Calculated properties

[PBEsol] monoclinic GaAlO3(100), 5.8 Å film: nearest-neighbor distance averaged over all atoms = 1.839 angstrom, film thickness t from the outermost nuclear positions = 4.030 angstrom, minimum interatomic distance = 1.821 angstrom
[PBE] MgAl (R-3m), (10-10) surface, 9.6 Å film: nearest-neighbor distance averaged over all atoms = 2.868 angstrom, film thickness t from the outermost nuclear positions = 8.408 angstrom, minimum interatomic distance = 2.764 angstrom
[rVV10] MnCl3 (P3212), sheet, 2 layers (remark: not the ground state): nearest-neighbor distance averaged over all atoms = 2.289 angstrom, thickness excluding van der Waals radii = 8.611 angstrom, average interlayer distance d = 5.789 angstrom
[PBE] Ga2AlAs3(010) (No. 44), 6.1 Å film: nearest-neighbor distance averaged over all atoms = 2.474 angstrom, film thickness t from the outermost nuclear positions = 4.513 angstrom, minimum interatomic distance = 2.461 angstrom
[r2SCAN] 4H-ZnSe(10-10), 6.9 Å film: nearest-neighbor distance averaged over all atoms = 2.362 angstrom, film thickness t from the outermost nuclear positions = 6.296 angstrom, minimum interatomic distance = 2.304 angstrom
[PBEsol] CoNiSi2(010) (No. 26), 11.5 Å film: nearest-neighbor distance averaged over all atoms = 2.234 angstrom, film thickness t from the outermost nuclear positions = 10.51 angstrom, minimum interatomic distance = 2.189 angstrom
[PBE] CsCl-type HfCo(110), 11.2 Å film: nearest-neighbor distance averaged over all atoms = 2.641 angstrom, film thickness t from the outermost nuclear positions = 8.974 angstrom, minimum interatomic distance = 2.522 angstrom
[PBEsol] In2AlAs3 (Imm2), (010) surface, 6.3 Å film: nearest-neighbor distance averaged over all atoms = 2.540 angstrom, film thickness t from the outermost nuclear positions = 4.533 angstrom, minimum interatomic distance = 2.504 angstrom
[PBE] Hg3SSeTe(11-20) (No. 156), 6.7 Å film: nearest-neighbor distance averaged over all atoms = 2.632 angstrom, film thickness t from the outermost nuclear positions = 5.161 angstrom, minimum interatomic distance = 2.514 angstrom
[PBEsol] GeSiCSn (P3m1), (11-20) surface, 5.6 Å film: nearest-neighbor distance averaged over all atoms = 2.045 angstrom, film thickness t from the outermost nuclear positions = 4.670 angstrom, minimum interatomic distance = 1.771 angstrom
[PBEsol] Ti2CN(010) (No. 59), 8.5 Å film: nearest-neighbor distance averaged over all atoms = 2.054 angstrom, film thickness t from the outermost nuclear positions = 6.475 angstrom, minimum interatomic distance = 1.963 angstrom
[PBE] rock-salt SrS(001), 12.1 Å film: nearest-neighbor distance averaged over all atoms = 2.995 angstrom, film thickness t from the outermost nuclear positions = 9.105 angstrom, minimum interatomic distance = 2.968 angstrom
[PBE] brizziite (NaSbO3), (10-11) face, 18.0 Å film: nearest-neighbor distance averaged over all atoms = 2.062 angstrom, film thickness t from the outermost nuclear positions = 17.64 angstrom, minimum interatomic distance = 1.867 angstrom
[PBEsol] InBNSb(11-20) (No. 160), 3.6 Å film: nearest-neighbor distance averaged over all atoms = 1.782 angstrom, film thickness t from the outermost nuclear positions = 2.623 angstrom, minimum interatomic distance = 1.381 angstrom
[PBE] HfSnO4 (Cmmm), (010) surface, 3.4 Å film: nearest-neighbor distance averaged over all atoms = 2.055 angstrom, film thickness t from the outermost nuclear positions = 2.603 angstrom, minimum interatomic distance = 2.038 angstrom
[PBEsol] VCoNiSi3(11-20) (No. 160), 7.6 Å film: nearest-neighbor distance averaged over all atoms = 2.275 angstrom, film thickness t from the outermost nuclear positions = 5.720 angstrom, minimum interatomic distance = 2.235 angstrom
[PBEsol] CoPd (Pmmm), (110) surface, 4.2 Å film: nearest-neighbor distance averaged over all atoms = 2.455 angstrom, film thickness t from the outermost nuclear positions = 2.230 angstrom, minimum interatomic distance = 2.332 angstrom
[PBEsol] NiAs, (10-10)-cut slab, about 9 Å thick, with Bi for the outermost As: nearest-neighbor distance averaged over all atoms = 2.393 angstrom, thickness excluding van der Waals radii = 8.959 angstrom, substituent–host NN distance in the slab = 2.668 angstrom
[r2SCAN] Mg3P2(111) (No. 224), 10.4 Å film: nearest-neighbor distance averaged over all atoms = 2.530 angstrom, film thickness t from the outermost nuclear positions = 7.931 angstrom, minimum interatomic distance = 2.445 angstrom
[PBE] NiRu(11-20) (No. 166), 6.6 Å film: nearest-neighbor distance averaged over all atoms = 2.486 angstrom, film thickness t from the outermost nuclear positions = 4.990 angstrom, minimum interatomic distance = 2.457 angstrom
[PBE] CaHfNP (R3m), (11-20) surface, 5.3 Å film: nearest-neighbor distance averaged over all atoms = 2.262 angstrom, film thickness t from the outermost nuclear positions = 5.022 angstrom, minimum interatomic distance = 2.062 angstrom
[PBEsol] TiAl2(010) (No. 65), 6.0 Å film: nearest-neighbor distance averaged over all atoms = 2.722 angstrom, film thickness t from the outermost nuclear positions = 4.204 angstrom, minimum interatomic distance = 2.677 angstrom
[r2SCAN] CaBi2(001) (No. 63), 4.5 Å film: nearest-neighbor distance averaged over all atoms = 3.077 angstrom, film thickness t from the outermost nuclear positions = 2.754 angstrom, minimum interatomic distance = 2.950 angstrom
[PBEsol] Al2B2As3Sb(010) (No. 8), 7.4 Å film: nearest-neighbor distance averaged over all atoms = 2.188 angstrom, film thickness t from the outermost nuclear positions = 6.405 angstrom, minimum interatomic distance = 2.018 angstrom